Calculated properties

Within GLLB-SC, defect chalcopyrite CdAl2Te4 in I-4 is found to have a directional harmonic mean hole mass ⟨1/mh*⟩⁻¹ of 0.386 m_e.